According to optB88-vdW//rev-vdW-DF2, SiH2I2 adsorbed on the CO-precovered Si-terminated CoSi2(111) surface (3.6 CO/nm²) (periodic surface cell of 1.12 square nanometres) (remark: the same calculation in rev-vdW-DF2 missed its lab check on clean surfaces) has an adsorbate binding energy (negative = attractive) of -0.74 eV and a weakening of adsorption relative to the clean surface (positive if weaker) of -0.11 eV.
At the optB88-vdW//rev-vdW-DF2 level, Al(CH3)3* on Al/Co-terminated CoAl(110) precovered with 3.3 PF3/nm² (periodic surface cell of 0.91 square nanometres) (remark: the same calculation in rev-vdW-DF2 missed its lab check on clean surfaces; it may split as it lands) shows an adsorbate binding energy (negative = attractive) of -0.82 eV.
At the RPBE//rev-vdW-DF2 level, SiH3N(CH3)2 adsorbed on the Si-terminated TaSi2(10-12) surface pre-covered by 6.5 I nm⁻² (periodic surface cell of 1.53 square nanometres) (remark: the same calculation in rev-vdW-DF2 missed its lab check on clean surfaces; the surface itself rearranges; an adsorbed state may be short-lived; it may split as it lands; the search may have missed a lower arrangement of the layer) shows an adsorbate binding energy (negative = attractive) of 0.20 eV.
According to HSE06-D3//r2SCAN+rVV10, Hf(NMe2)4 adsorbed on Ge(111), with one Cl on each top Ge atom (intact molecule, surface coverage 0.80 nm^-2) (remark: not checked against measurements; the gap nearly closes, so it's sensitive to the cell and method) has an electronic adsorption energy ΔE_ads, exothermic negative of -0.62 eV.
At the HSE06-D3//r2SCAN+rVV10 level, adsorbed CF4 on a bare β-Si3N4 (0001) surface (intact molecule, surface coverage 0.67 nm^-2) (remark: not checked against measurements; the surface is metastable, as it has a lower form; at best metastable, as a reacted form is lower in r2SCAN+rVV10) shows an electronic adsorption energy ΔE_ads, exothermic negative of -0.27 eV.
At the HSE06-D3//r2SCAN+rVV10 level, W(NtBu)2(NMe2)2 adsorbed on a free monolayer of WSe2 (coverage 0.66 per nm², intact) (remark: not checked against measurements) shows an electronic adsorption energy ΔE_ads, exothermic negative of -1.30 eV.
At the rev-vdW-DF2 level, Rh(CH2CHCH2)(CO)2 adsorbed on Al/Rh-terminated RhAl(110) precovered with 15.8 Al per nm² (1.01 nm² cell) (remark: this method missed its lab check on clean surfaces; the surface itself rearranges) shows an adsorbate binding energy (negative = attractive) of -2.02 eV.
According to rev-vdW-DF2, CH3/Ir(211) with 1.6 acac nm⁻² preadsorbed (1.82 nm² cell, acac: acetylacetonate) (remark: this method missed its lab check on clean surfaces; the layer has a lower arrangement that the search missed; the search may have missed a lower arrangement of the layer) has an adsorbate binding energy (negative = attractive) of -2.57 eV.
At the rev-vdW-DF2 level, AlH(CH3)2 adsorbed on the PF3-precovered Al-terminated RuAl(100) surface (1.9 PF3/nm²) (periodic surface cell of 1.07 square nanometres) (remark: this method missed its lab check on clean surfaces; it may split as it lands) shows an adsorbate binding energy (negative = attractive) of -2.16 eV and a weakening of adsorption relative to the clean surface (positive if weaker) of -0.17 eV.
At the HSE06-D3//r2SCAN+rVV10 level, MoF6 on a suspended single layer of WS2 (intact molecule, surface coverage 0.72 nm^-2) (remark: not checked against measurements; the gap nearly closes, so it's sensitive to the cell and method) shows an electronic adsorption energy ΔE_ads, exothermic negative of -0.46 eV.
At the rev-vdW-DF2//r2SCAN+rVV10 level, C2H6 adsorbed on chlorinated monoclinic HfO2(-111), with 2.3 terminal Cl and 6.9 bridging Cl per nm² (coverage 0.76 per nm², intact) (remark: not checked against measurements) shows an electronic adsorption energy ΔE_ads, exothermic negative of -0.21 eV.
At the r2SCAN+rVV10 level, PH3 adsorbed on GaAs(100)-(2×2), ending in As dimers with one H each (coverage 0.78 per nm², intact) (remark: not checked against measurements) shows an electronic adsorption energy ΔE_ads, exothermic negative of -0.30 eV.